## Al2CO in I-42d
HSE06+D3 results
computed direct gap E<sub>g</sub>^dir: 3.25 eV
crystal density: 3.13 g cm⁻³
experiment: Al2CO (wurtzite, P63mc): density = 3.09 g/cm³ (X-ray density)